1. F out-diffusion at the Ru/Si-terminated (110) face of RuSi with the CsCl structure, 1.4 F atoms/nm², from its most stable site up to 2.15 Å deep to that on the surface: rev-vdW-DF2 (remark: not checked against measurements; the shallow and deep sites lie at nearly one depth; a host atom moved far off its site; metastable, as a structure with a displaced host atom lies lower; rough, as the saddle is mainly a motion of other atoms; the saddle leads to a state with a displaced host atom) zero-point correction to the barrier -0.02 eV, rate prefactor (300 °C) 5.6e+12 s⁻¹
2. GaP (F-43m) with Te replacing 3.12% of the P atoms (7.7×10²⁰ cm⁻³), periodic array of neutral dopants, at the undoped r2SCAN lattice, no spin-orbit coupling: LAK on r²SCAN geometries (remark: not checked against measurements) energy of the conduction valley at L relative to the band edge (undoped host) 0.230 eV, change on doping in the energy of the conduction valley at L relative to the band edge 0.028 eV, energy of the conduction valley at Γ relative to the band edge (undoped host) 0.665 eV, change on doping in the energy of the conduction valley at Γ relative to the band edge 0.093 eV
3. In-Ga-O in the amorphous phase (In:Ga at. ratio 1:5), Ga atom (bonded to 4 O; 2.83 Å from the defect) at interstitial H (charge +1; as a hydroxyl; nearest metals Ga at 2.4 Å, Ga at 2.5 Å, Ga at 2.6 Å, Ga at 2.8 Å and Ga at 3.1 Å): HSE06 on r²SCAN geometries (remark: such values missed their lab check; a learned potential made the glass; includes a lasting rearrangement of the glass) quadrupole coupling C_Q of ⁷¹Ga 17.4 MHz
4. rutile SnO₂ (P4₂/mnm), Pt on the Sn site (Pt_Sn), charge +1, spin 1/2, about D2h symmetry, nucleus: Sn with 6 O at 2.06 to 2.07 Å, 4.77 Å from the atom with the most spin, mean of 4 alike: PBEsol on HSE06 geometries net spin on the atom (in its Voronoi cell) 0.000 electrons
5. In-Ga-O in the amorphous phase (In:Ga at. ratio 2:1), Ga atom (bonded to 4 O at 1.84 to 1.89 Å), defect-free, quenched sample 8: HSE06 on r²SCAN geometries (remark: such values missed their lab check; a learned potential made the glass) quadrupole coupling C_Q of ⁷¹Ga -14.4 MHz
6. β-Ga₂O₃, Li-Al pair (Li_Ga–Al_Ga), charge 0, spin 1, on the Ga site with 4 O at a mean 1.84 Å and the Ga site with 6 O at a mean 2.00 Å, about C1 symmetry, nucleus: Ga with 4 O at 1.81 to 1.89 Å, 1.89 Å from the atom with the most spin: hybrid DFT (HSE06) quadrupole coupling eQVzz/h of ⁶⁹Ga -24.5 MHz, field-gradient asymmetry η 0.86, net spin on the atom (in its Voronoi cell) -0.006 electrons, net s spin on the atom (in its PAW sphere) -0.005 electrons, net p spin on the atom (in its PAW sphere) -0.010 electrons, net d spin on the atom (in its PAW sphere) 0.005 electrons
7. wurtzite AlN (P6₃mc), Ga-Ca pair (Ga_Al–Ca_Al), charge +1, spin 1, about C1 symmetry, nucleus: Ca with 5 N at 2.16 to 2.86 Å, part of the defect, 2.22 Å from the atom with the most spin: PBEsol on HSE06 geometries (remark: the sign means little, as η is near 1) quadrupole coupling eQVzz/h of ⁴³Ca -2.62 MHz
8. uncoated rutile-phase GeO₂(110), ordered monolayer of the sulfonic acid C12H26O3S (R-SO3H → RSO3* + H*, R = dodecyl, H* on a surface anion): rev-vdW-DF2 (remark: not checked against measurements; sensitive to the slab's thickness; a small difference, which magnifies errors) reaction energy per added molecule (on going from 2.80 to 3.74 per nm², negative if favourable) -2.0 eV
9. amorphous In-Ga-Zn-O (In:Ga:Zn = 4:1:1), Ga atom (neighbours O at 1.87, 1.90, 1.92 and 2.01 Å; H at 1.78 Å; nearest metal Ga at 3.13 Å; 1.78 Å from the defect) at an O vacancy with one H 4.2 Å away (charge -1; as H on metal; the missing O was bonded to 1 In and 2 Ga; the metals nearest to the vacant site are Zn at 1.7 Å, In at 1.8 Å, In at 2.3 Å, In at 2.4 Å and Ga at 3.5 Å): r²SCAN ΔSCF (remark: not checked against measurements; a learned potential made the glass; metals trap two of the electrons, and in HSE06 such forms are almost never as stable as charge +1; without the cell's charged background, about 0.2 eV higher per unit of positive charge) core-level Ga 2p binding-energy shift (relative to its element's mean in the defect-free film) -0.09 eV
10. 2H-MoS₂, vacancy-Cl pair (V_Mo–Cl_S), 2H polytype, at the measured lattice, charge -3: DFT (r2SCAN) Bader charge of S (one atom 2.4 Å from the defect's centre) -0.61 e, Bader charge of Mo (mean over 2 atoms 2.5 Å from the defect's centre) 1.29 e, Bader charge of S (mean over 2 atoms 2.6 Å from the defect's centre) -0.60 e, Bader charge of S (one atom 3.3 Å from the defect's centre) -0.67 e, Bader charge of S (one atom 3.4 Å from the defect's centre) -0.68 e, Bader charge of Mo (mean over 2 atoms 3.5 Å from the defect's centre) 1.27 e
11. TiSi₂ (Cmcm), S bound to the Si vacancy, the lowest of the inequivalent Si sites, S next to 8 Si and 4 Ti, including the vacancy's formation, S taken from S2 gas, removed Si referred to the pure element: DFT (r2SCAN) (remark: not checked against measurements) solution energy (without zero-point energy) 0.28 eV, solution energy (with zero-point energy) 0.30 eV
12. a single W adatom at a close-packed step of Pd(100): DFT (PBEsol) (remark: the adatom is metastable, as it's lower once it enters or rearranges the surface) distance to the nearest Pd atom (at the step's foot) 2.36 Å, Bader charge (at the step's foot) 1.03 e, magnitude of its Hirshfeld spin moment (at the step's foot) 0.00 μB
13. zinc-blende GaP, Au on the Ga site (Au_Ga), charge +1, spin 3/2, about Td symmetry, nucleus: P with 4 Ga at 2.36 Å, 9.74 Å from the atom with the most spin, mean of 12 alike: DD-PBE0 on HSE06 geometries (remark: the ground state is unsure; the isotropic part lacks core polarization) isotropic ³¹P hyperfine coupling a 2.79 MHz, axial ³¹P hyperfine coupling b (A∥ = a + 2b) 1.14 MHz
14. hexagonal La2O3 (P-3m1), Al on La's site next to a vacancy of O, charge +2, on the O site with 6 La at 2.73 Å and the O site with 4 La at 2.37 to 2.45 Å: DFT (r2SCAN) Bader charge of La (one atom 3.5 Å from the defect's centre) 2.10 e, Bader charge of La (one atom 3.6 Å from the defect's centre) 2.07 e, Bader charge of O (one atom 3.8 Å from the defect's centre) -1.37 e, Bader charge of La (one atom 3.9 Å from the defect's centre) 2.09 e, Bader charge of O (one atom 4.3 Å from the defect's centre) -1.37 e, Bader charge of O (one atom 4.7 Å from the defect's centre) -1.52 e
15. MoSSe/BP bilayer (MoSSe as S-Mo-Se from the bottom, BP uppermost) in AbA Ac stacking, sites lettered from the bottom, anions in capitals, strained to a common lattice: HSE06-D3(BJ) on r²SCAN+rVV10 geometries (remark: not checked against measurements; sensitive to the layer spacing, which this method didn't relax) energy relative to AbA Ba stacking 42.94 meV per unit cell
16. the gas-phase dissociative electron attachment e⁻ + Pt(CO)3(CNMe) → Pt(CO)3 + CNMe⁻ (as loosely held pieces), CNMe: methyl isocyanide: B2GP-PLYP-D3(BJ)//ωB97X-D3(BJ) (remark: not checked against measurements) thermochemical threshold energy at 0 K 1.17 eV
17. Ge (Fd-3m), ordered alloy with In on 1 of 16 Ge sites, neutral Ge15In cell of symmetry F-43m, in shear on (111) along [11-2], other stresses relaxed: DFT (r2SCAN) strain normal to the plane (at 1.4% shear strain) 0.0 %, strain normal to the plane (at 3.5% shear strain) -0.1 %, strain normal to the plane (at 7% shear strain) 0.0 %, strain normal to the plane (at 10.5% shear strain) -0.1 %, strain normal to the plane (at 14% shear strain) 0.0 %, strain normal to the plane (at 17.5% shear strain) 0.0 %
18. Nb₂N (P-31m), vacancy-mediated migration of Cd, on Nb's site, paired with a vacancy of Nb: DFT (r2SCAN) (remark: this method missed its lab check) activation energy of diffusion at a fixed vacancy concentration 3.06 eV
19. the reaction SiCl4* → SiCl3* + Cl* on Si-terminated tetragonal MoSi2(112) precovered with 3.6 (Cp) per nm², 1.65 nm² cell: RPBE//rev-vdW-DF2 (remark: the barrier may be too high, as the path starts above the reactants' lowest state; the layer rearranges into a higher form than its reference, and a lower one may exist; the search may have missed a lower arrangement of the layer; the saddle is mainly another motion than the bond's breaking; the clean surface's cell may differ in width) energy of the transition state less that on the clean surface, both relative to the gas 3.19 eV
20. oxygen vacancy near the interface of germanium (001) with GeO₂, 0.6 Å into the amorphous GeO2 from interface 1, total charge 0, reaction: among the atoms of Ge-Ge + NH3, a step that breaks N-H and forms Ge-H: r²SCAN + harmonic transition-state theory (remark: one path at one site in one model; a more direct path may be much lower; an end point may not be fully relaxed; the path dips below its start; only H's modes are counted; no tunnelling; not checked against measurements) kinetic isotope effect on the forward rate, hydrogen over deuterium (at 125 °C) 4.7, kinetic isotope effect on the forward rate, hydrogen over deuterium (at 400 °C) 2.5
21. amorphous SiO₂ layer on beta-Ga₂O₃(-201), Si atom (bonded to 3 O at 1.60 to 1.64 Å and 1 Si at 2.28 Å; 2.6 Å from the defect's centre; 2.5 Å into the amorphous SiO2 from the interface) at an O vacancy (charge 0; 1.3 Å into the amorphous SiO2 from the interface) in a stack: r²SCAN ΔSCF on HSE06 geometries (remark: atoms' shifts narrowly missed their lab check; one small model of the interface; the frozen core made Si's shifts 12% too large in test molecules) core-level Si 2p binding-energy shift (relative to the mean line inside the amorphous SiO2 without the defect) -2.01 eV
22. amorphous In-Ga-Zn-O (In:Ga:Zn = 2:1:2), O atom (bonded to 2 In and 1 Zn; to 3 In and 1 Zn without the defect; 3.02 Å from the defect) at interstitial H (charge +1; as a hydroxyl; nearest metals Zn at 2.5 Å, Zn at 2.5 Å, Ga at 2.5 Å, In at 2.7 Å and In at 3.2 Å): LAK on r²SCAN geometries (remark: such values missed their lab check; a learned potential made the glass) quadrupole coupling C_Q of ¹⁷O 4.82 MHz
23. polar orthorhombic (Pca21) Hf0.5Zr0.5O2 with Y on 3.12% of the cation sites and F on 1.56% of the anion sites, stress-free, one quasi-random Zr16Hf15YO63F cell, uniform polarization reversal with oxygen crossing the cation planes, through Pbcm: DFT (LDA) (remark: not checked against measurements) switching barrier 145.8 meV per formula unit, energy of the reversed state relative to the start, with the dopants left in place 0.5 meV per formula unit, spontaneous polarization (half the charge switched along c) 65.9 μC/cm²
24. Si–O bond cleavage in SiF₃-OAl(OH)₂(H₂O) (aluminum silicate cluster model) by HF₂⁻ in aqueous solution, 3 further explicit waters, etchant at 1 mol/L, an alternative to the lowest path found, associative path: PBE0-D3(BJ)/SMD//B3LYP-D4 (remark: this method missed its lab check; the metal has fewer neighbors than in many solids, so may react far more easily than its film; the metal may hold too few waters; forms with a further bridge, which can be much lower, were left out) Gibbs energy barrier at 25 °C (largest rise from the reactants or any minimum reached first) 46.2 kJ/mol
25. Ga-Zn-O in the amorphous phase (Ga:Zn at. ratio 5:1), Ga atom (with a share of the trapped electrons; neighbours O at 1.87, 1.99 and 2.01 Å; nearest metal Ga at 2.53 Å; 1.18 Å from the defect) at an O vacancy with one H 2.0 Å away (charge -1; as H on metal; the missing O was bonded to 3 Ga; the metals nearest to the vacant site are Ga at 1.2 Å, Ga at 1.5 Å, Ga at 2.9 Å, Ga at 3.3 Å and Ga at 3.5 Å): r²SCAN ΔSCF (remark: not checked against measurements; a learned potential made the glass; metals trap two of the electrons; includes a lasting rearrangement of the glass; without the cell's charged background, about 0.2 eV higher per unit of positive charge) core-level Ga 2p binding-energy shift (relative to its element's mean in the defect-free film) -0.30 eV
26. one Pt atom on free-standing pristine monolayer 1H-WSe2, at 4% biaxial tension, at its deepest site: r²SCAN+rVV10 distance from the sheet's mid-plane 1.06 Å, Bader charge of Pt -0.52 e, Hirshfeld moment of Pt 0.00 μB, net spin moment 0.0 μB, shortest Pt-W distance 2.35 Å, shortest Pt-Se distance 2.41 Å
27. thermal (non-plasma) ABC-type ALD of Pt onto Pt(111) with sequential Pt(CH₃)₂(cod), O₂ and CH₃OH exposures in that order, doses: 10 Pa for 2 s then 100 Pa for 10 s then 100 Pa for 10 s, with 5 s purges, cod: 1,5-cyclooctadiene: a mean-field microkinetic model on optB88-vdW//rev-vdW-DF2 (worse than guessing on published processes) (remark: this model missed its lab check; depends on steps whose barriers are unknown; the precursor already loosens a ligand as it lands; the model has no sink for the precursor's carbon, so any that stays limits growth; no sign that the precursor is stable) highest temperature of the ALD window (scanned from 50 to 400 °C) 400 °C
28. Ga-Zn-O in the amorphous phase (Ga:Zn at. ratio 1:5), Zn atom (bonded to 4 O; 3.28 Å from the defect) at an O vacancy holding one H (charge +1; as H on metal; the missing O was bonded to 1 Ga and 3 Zn; nearest metals Zn at 1.9 Å, Ga at 2.0 Å, Zn at 2.0 Å, Zn at 2.4 Å and Zn at 3.1 Å): HSE06 on r²SCAN geometries (remark: such values missed their lab check; a learned potential made the glass) quadrupole coupling C_Q of ⁶⁷Zn -20.1 MHz
29. In-Ga-O in the amorphous phase (In:Ga at. ratio 1:2), O atom (bonded to 2 In and 1 Ga; to 2 In and 2 Ga without the defect; 2.67 Å from the defect) at interstitial H (charge +1; as a hydroxyl; nearest metals Ga at 2.4 Å, In at 2.6 Å, In at 2.7 Å, In at 2.9 Å and Ga at 3.1 Å): HSE06 on r²SCAN geometries (remark: such values missed their lab check; a learned potential made the glass) quadrupole coupling C_Q of ¹⁷O 5.09 MHz
30. gaseous Y(SH)2, name: bis(sulfanyl)yttrium: G0W0@ωB97X-D3(BJ)//ωB97X-D3(BJ) (remark: not checked against measurements) binding energy of occupied level 1 (counted from the highest, with levels of like energy grouped) 6.5 eV, binding energy of occupied level 2 (counted from the highest, with levels of like energy grouped) 9.6 eV, binding energy of occupied level 3 (counted from the highest, with levels of like energy grouped) 9.8 eV, binding energy of occupied level 4 (counted from the highest, with levels of like energy grouped) 9.9 eV, binding energy of occupied level 5 (counted from the highest, with levels of like energy grouped) 10.7 eV, binding energy of occupied level 6 (counted from the highest, with levels of like energy grouped) 13.6 eV
31. gas-phase reaction AlH(CH₃)₂ + CH₃CH₂OH → AlH(CH₃CH₂O)(CH₃) + CH₄: ωB97M-V//ωB97X-D3(BJ) (remark: this method missed its lab check on activation energies) activation enthalpy at 298 K (from separated reactants, singlet path) -23.1 kJ/mol
32. adsorbed O₃ on clean IrO₂(110), coverage 0.83 per nm², intact: rev-vdW-DF2 (remark: the thin slab distorts) shortest bond from adsorbate O to surface Ir 1.93 Å